First-principles data

Formula; Space group; System; Functional; Remark; Result
AcGaO3; R-3c, #167; -; DFT-HSE06; -; "calculated least direct gap 5.04 eV; density 9.34 g/cm³; energy above competing phases -10 meV/atom"
W3Co2SiC; Fd-3m; (311) surface; DFT-r2SCAN; -; surface energy 3.23 J/m2
NbB; Pnma; -; DFT-r2SCAN; -; formation energy -0.85 eV/atom
AuHf30SbC15TeBr28; Cm; -; DFT-r2SCAN; the magnetic order is undecided; magnetic moment 0.03 μB/atom
PtZn3; I4/mmm, #139; (1 1 0) slab; DFT-r2SCAN; -; work function 4.40 eV
Ba2Mg4Ge3; P-62m, #189; elements: metals; DFT-r2SCAN; -; energy of the cheapest swap of two unlike atoms 1.44 eV
NiGa2; Pmm2, #25; -; DFT-r2SCAN; -; "shear modulus 66 GPa; Young's modulus 168 GPa"
MgMo3N4; P63mc; -; DFT-PBEsol; -; "shear modulus 186 GPa; Young's modulus 460 GPa"
Be5TiN4; Pmma; -; DFT-r2SCAN; -; "shear modulus 188 GPa; Young's modulus 443 GPa"
NiAg4Au11; I4/mmm; (111) surface, slab: large; BEEF-vdW, on RPBE's structures; -; adsorption energy of COOH by BEEF-vdW -0.58 eV
Cr2GeO6; Pmn2_1, #31; (0 3 1) slab; DFT-r2SCAN; -; surface energy 1.17 J/m2
Ti2CoAl3; P6_3/mmc, #194; (10-10) slab; DFT-r2SCAN; -; work function 3.97 eV
Ga32As8P23N; P-42m, #111; -; r2SCANh; -; magnetic moment 0.00 μB/atom
magnesium indium telluride; Pmn2_1, #31; -; r2SCAN+rVV10; -; bulk modulus 27 GPa
Li5In2SbTe2Se2S4; P2; -; r2SCAN+rVV10; -; magnetic moment 0.00 μB/atom
D022 TaPd3; I4/mmm, #139; -; r2SCAN with the RPA's correction; -; mean energy of a set of vacancies with the RPA's correction 2.00 eV
FeNb2O3; P4/mmm, #123; (0 0 1) slab; DFT-PBEsol; -; surface energy 2.02 J/m2
Co5O6(OH)4; Pnma, #62; -; r2SCAN+U; -; formation energy -1.14 eV/atom
RhGeP; Pmn2_1, #31; (0 1 1) slab; DFT-r2SCAN; -; surface energy 1.34 J/m2
Mg2ZnO3; C2/c, #15; -; DFT-HSE06; -; calculated least direct gap 4.92 eV
Li2MgNi2; R-3m, #166; -; DFT-PBEsol; -; volume 12.7 Å³/atom
Co4GeSi7; P-43m, #215; (2 2 1) slab, ISPIN = 1; DFT-r2SCAN; -; surface energy 1.73 J/m2
V13O16; I-43m; -; DFT-r2SCAN; -; "shear modulus 78 GPa; Young's modulus 205 GPa"
gadolinium titanium tantalate; P2_1/c, #14; -; DFT-HSE06; -; calculated least direct gap 5.25 eV